Simulation summary

Calculations on cubic boron arsenide (sheared by +2.25% between the [110] and [001] axes) with r2SCAN+rVV10 yield an elastic strain energy of 3.416 meV per atom and a stress in shear of 3.562 GPa. Calculations on Cd4Zn3S6Se [R3m] (+0.5% biaxial strain in the (0001) plane) with SevenNet-l3i5 (machine-learned potential) yield an elastic strain energy of 0.344 meV per atom and a half-trace of the in-plane stress tensor (compression negative) of 0.457 GPa. With r2SCAN+rVV10+SOC, we obtain for CsPb₂F₅ [I4/mmm, no. 139] (ε_[100] = +1.6%, uniaxial) an elastic strain energy of 1.097 meV per atom and an applied uniaxial stress (σ > 0 for tension) of 1.186 GPa. Calculations on AgAuS [P2₁/m, no. 11] (ε_biax = +1% in the (100) plane) with r2SCAN+rVV10 yield an elastic strain energy of 0.876 meV per atom and a half-trace of the in-plane stress tensor (compression negative) of 0.638 GPa.